DFT results

Q: What does HSE give for rhombohedral Na3In3IrO8 [#166]?
A: The theoretical least direct gap is 1.49 eV.

Task: estimate the r²SCAN result for hexagonal SrHgRuO5 [#176].
Answer: field gradient Vzz (Ru) -13.6 ×10²¹ V/m², field gradient's asymmetry (Ru) 0.31, quadrupole coupling size (Ru) 151 MHz and highest NQR line (Ru) 44.6 MHz